DFT-r2SCAN run on a regular Si-Si bond near the interface of SiO2 on Si(001), 0.2 Å into the amorphous SiO2 from interface 2, total charge 0, reaction: Si-Si + HCl → Si-Cl + H-Si (remark: one path at one site in one model; an end point may not be fully relaxed; the path dips below its end; not checked against measurements) finished: EFS relative to neutral site + HCl(g) = 1.96 eV